## CaAl2O4 (space group No. 11)
derived from r2SCAN and from diffusion Monte Carlo on cohesion (with LDA's fixed nodes) results
cohesive energy per volume by diffusion Monte Carlo: 0.602 eV/Å³

## ScAlCO (space group No. 186)
derived from r2SCAN and from diffusion Monte Carlo on cohesion (with LDA's fixed nodes) results
cohesive energy per volume by diffusion Monte Carlo: 0.554 eV/Å³

## itsiite (Ba2CaSi4B2O14)
derived from r2SCAN and from diffusion Monte Carlo on cohesion (with LDA's fixed nodes) results
cohesive energy per volume by diffusion Monte Carlo: 0.485 eV/Å³

## Ca3AlN3 (space group No. 14)
derived from r2SCAN and from diffusion Monte Carlo on cohesion (with LDA's fixed nodes) results
cohesive energy per volume by diffusion Monte Carlo: 0.312 eV/Å³

## 3C-SiC
derived from r2SCAN and from diffusion Monte Carlo on cohesion (with LDA's fixed nodes) results
cohesive energy per volume by diffusion Monte Carlo: 0.627 eV/Å³

## beta-SiB3
derived from r2SCAN and from diffusion Monte Carlo on cohesion (with LDA's fixed nodes) results
cohesive energy per volume by diffusion Monte Carlo: 0.562 eV/Å³

## Ca2Zr3O8 (space group C2/m)
derived from r2SCAN and from diffusion Monte Carlo on cohesion (with LDA's fixed nodes) results
cohesive energy per volume by diffusion Monte Carlo: 0.488 eV/Å³

## calcite-type AlBO3
derived from r2SCAN and from diffusion Monte Carlo on cohesion (with LDA's fixed nodes) results
cohesive energy per volume by diffusion Monte Carlo: 0.838 eV/Å³